- Na2PdC2 (P-3m1), +2% biaxial strain in the (0001) plane: PET-OMat-S (machine-learned potential) cell volume per atom 19.2 Å^3/atom